{"formula": "Sc3FeRh2", "sg": "P4/mmm", "xc": "TM", "magnetic moment [μB/atom]": 0.00}
{"formula": "tetragonal MgO", "sg": "P4_2/mnm, #136", "case": "ε_[110] = -1.5%, uniaxial", "xc": "r²SCAN", "strain-induced change in total energy [meV atom⁻¹]": 1.418, "σ_uniaxial (tensile > 0) [GPa]": -2.126}
{"formula": "Ti3VC2Ga2", "sg": "P3m1", "xc": "GGA-PBEsol", "DOS near E_F (about ±0.2 eV) [states/eV per atom]": 0.435, "modulus of rigidity (Hill average) [GPa]": 114.8, "E_Hill [GPa]": 277.3, "c11 [GPa]": 304.7, "c12 [GPa]": 71.67, "c13 [GPa]": 95.16}
{"formula": "trigonal ZrSn2S4Se2", "sg": "P3m1, #156", "case": "ε_[11-20] = +1.5%, uniaxial", "xc": "rVV10", "average volume per atom [Å³ per atom]": 24.6}
{"formula": "monoclinic ordered CsK0.5Rb0.5AgSb", "sg": "Pm, #6", "xc": "GGA-PBEsol", "remark": "doubtful", "hole effective mass m_h* harmonically averaged over directions [m_e]": 5.805}
{"formula": "cubic MnCu4In", "sg": "F-43m, #216", "case": "uniaxially strained by +3% along [110], zero transverse strain", "xc": "LDA", "magnetic moment [μB/atom]": 0.66}
{"formula": "In2Se", "sg": "P-3m1", "xc": "HSE", "average volume per atom [Å³ per atom]": 28.2}
{"formula": "hexagonal HfNbN2", "sg": "P6_3/mmc, #194", "case": "fixed HfZrN2 cell", "xc": "optPBE-vdW", "remark": "doubtful", "DOS near E_F (about ±0.2 eV) [states/eV per atom]": 0.624}